Calculated properties

anatase titanium dioxide, chromium-on-titanium substitution, total magnetic moment 2 μB for q = 0 and 3 μB for q = -1
functional: HISS
remark: the carrier changes its orbital on the way; the host also self-traps holes; such barriers missed their lab check, and real ones can be far lower
Marcus barrier height for hole trapping at the defect with charge -1: 0.12 eV